First-principles data

Formula & Symmetry & Method & Shear modulus [GPa] & E [GPa] \\
\hline
SrZrSb & P4/nmm & r2SCAN+rVV10 & 33 & 83 \\
Ta₁₂BaS₈ & C2 & DFT (r2SCAN) & 41 & 103 \\
Al₂Co & Fm3̄m & DFT (r2SCAN) & 55 & 145 \\
ZnGeSe₃ & P222₁ & DFT (r2SCAN) & 21 & 53 \\
Cu2ReCl6 & R-3 & r2SCAN+rVV10 & 12 & 31 \\
Al₂NiBe₂GeO₈ & P2₁/c & r2SCAN+U & 138 & 345 \\
GaIr₃Ca₂ & R3̄m & DFT (r2SCAN) & 56 & 149 \\
SnIn₂ZnSb₄ & I4̄2m & r2SCAN+rVV10 & 24 & 63 \\